First-principles data

SCAN gives AlPd2Sr in Pmmn, #59 (remark: doubtful: it includes the strain energy of another functional's geometry) an enthalpy of formation of -0.9 eV atom⁻¹.
rVV10 gives vanadium(IV) telluride (VTe2) in P-3m1, #164 an enthalpy of formation of -0.2 eV atom⁻¹.
BLYP gives antiperovskite AlCY3 (remark: doubtful: it includes the strain energy of another functional's geometry) an enthalpy of formation of -0.6 eV atom⁻¹.
SevenNet-0 (machine-learned potential) gives IrRu2Zr3 in P4/mmm, #123 an enthalpy of formation of -0.7 eV atom⁻¹.
DFT (LDA) gives AgS2Sc in I-42d, #122 (remark: doubtful: it includes the strain energy of another functional's geometry) an enthalpy of formation of -1.3 eV atom⁻¹.
optB88-vdW gives MnTa2V in P4/mmm, #123 (remark: doubtful: it includes the strain energy of another functional's geometry) an enthalpy of formation of -0.1 eV atom⁻¹.
DFT (r2SCAN) gives CoPtZr4 in I422, #97 an enthalpy of formation of -0.5 eV atom⁻¹.
DFT (r2SCAN) predicts that AgCuN4P2 in P222_1, #17 (superlattice period 2 + 2) (remark: doubtful: two programs disagree under PBEsol) has an enthalpy of formation of -0.2 eV atom⁻¹.
SevenNet-l3i5 (machine-learned potential) gives CoPt2 in I4/mmm, #139 an enthalpy of formation of -0.1 eV atom⁻¹.
DFT-PBEsol gives Hf3Zr3N2 in R32 (1 + 1 superlattice) an enthalpy of formation of -1.0 eV atom⁻¹.
AM05 predicts that Ru2VZn in Fm-3m, #225 (remark: doubtful: it includes the strain energy of another functional's geometry) has an enthalpy of formation of -0.2 eV atom⁻¹.
PET-OMat-S (machine-learned potential) gives Ca2Rh2SiGeN2 in P4mm (1 + 1 superlattice) an enthalpy of formation of -0.9 eV atom⁻¹.
hybrid DFT (HSE06) predicts that A15 Nb3Pt (remark: doubtful: it includes the strain energy of another functional's geometry) has an enthalpy of formation of -0.5 eV atom⁻¹.
RPA@r2SCAN gives IrPtW2 in Pmm2, #25 (superlattice period 1 + 1) an enthalpy of formation of -0.3 eV atom⁻¹.
DFT (r2SCAN) predicts that CoIrNi2Si6V2 in Pm, #6 (superlattice period 1 + 1) has an enthalpy of formation of -0.4 eV atom⁻¹.
vdW-DF-cx gives Zr2Ir4SnSi in Amm2 (1 + 1 superlattice) (remark: doubtful: it includes the strain energy of another functional's geometry) an enthalpy of formation of -0.7 eV atom⁻¹.